First-principles data

[perturbation theory (r²SCAN)] BaTeS₃ in Pnma: high-frequency dielectric constant used as input to AMSET = 5.9